Computed values

DFT (LDA) gives neutral Zr on the Sc site (Zr_Sc) in Mg1 Sc1 Zr1 [P4/nmm, #129] (24-atom supercell, referenced to the pure elements) (remark: doubtful: it includes the strain energy of another functional's geometry) an E_form of 0.15 eV.
mBEEF gives a neutral O vacancy (V_O) (site 2 of 4) in Nb2 O8 Ti1 Zn1 [P2, #3] (24-atom supercell, referenced to the pure elements) (remark: doubtful: it includes the strain energy of another functional's geometry) an E_form of 5.65 eV.
DFT-r2SCAN predicts that a neutral H interstitial defect (H_i) in C1 Y1 [C2/m, #12] (24-atom simulation cell, C-rich chemical potentials) has an E_form of -1.18 eV.
DFT-HSE06 gives the neutral Si self-interstitial (Si_i) in Hf2 Ru1 Si2 [P4/mbm, #127] (30-atom supercell, referenced to the pure elements) (remark: doubtful: it includes the strain energy of another functional's geometry) an E_form of 1.42 eV.
DFT-PBEsol predicts that a neutral Xe interstitial in CsSrBr3 [R-3] (30-atom cell, from the pure elements) has an E_form of 0.43 eV.
DFT-HSE06 predicts that a neutral Zn vacancy (V_Zn) in In3 Zn2 [P63/mmc, #194] (30-atom simulation cell, Zn-rich chemical potentials) (remark: doubtful: it includes the strain energy of another functional's geometry) has an E_form of 0.27 eV.
SevenNet-0 (machine-learned potential) gives a neutral Ti vacancy in TiTaNbIr [F-43m] (32-atom cell, from the pure elements) an E_form of 1.35 eV.
PET-OMAD-S (machine-learned potential) gives a neutral S vacancy (V_S) in Pd3 S2 Sb2 [I213, #199] (28-atom supercell, referenced to the pure elements) an E_form of 1.14 eV.
r2SCAN+rVV10 predicts that neutral Al on the Cu site (Al_Cu) in Al4 Cu1 Ni2 Pt1 [Pmmm, #47] (32-atom supercell, referenced to the pure elements) has an E_form of 0.82 eV.
DFT-HSE06 gives a neutral Ta vacancy in ScTaRuIr [F-43m] (32-atom cell, from the pure elements) (remark: doubtful: it includes the strain energy of another functional's geometry) an E_form of 0.19 eV.
DFT-HSE06 predicts that a neutral La vacancy (V_La) in As1 La1 N1 Ru1 [P4/nmm, #129] (32-atom supercell, referenced to the pure elements) (remark: doubtful: it includes the strain energy of another functional's geometry) has an E_form of 4.68 eV.
DFT-HSE06 predicts that a neutral Pd vacancy (V_Pd) (next to 8 Mg and 2 Pd) in Mg9 Pd3 Sr1 [P-1, #2] (26-atom supercell, referenced to the pure elements) (remark: doubtful: it includes the strain energy of another functional's geometry) has an E_form of 2.73 eV.
PET-OMat-S (machine-learned potential) gives a neutral As vacancy (next to 4 Al) in GaAl3As2P2 [Pm] (32-atom cell, from the pure elements) an E_form of 3.59 eV.
DFT-PBEsol predicts that a neutral Y vacancy (V_Y) in Al3 Ni1 Y3 Zn2 [P-62m, #189] (27-atom supercell, referenced to the pure elements) has an E_form of 3.48 eV.
DFT-HSE06 gives a neutral Pd vacancy in Nb3Pd [Pm-3n] (32-atom cell, Nb-rich) (remark: doubtful: it includes the strain energy of another functional's geometry) an E_form of 3.35 eV.
PET-OMat-S (machine-learned potential) predicts that neutral Re on the Ta site (Re_Ta) (site 2 of 2) in Re1 Se8 Ta3 [Imm2, #44] (24-atom supercell, referenced to the pure elements) (remark: doubtful: it includes the strain energy of another functional's geometry) has an E_form of 0.91 eV.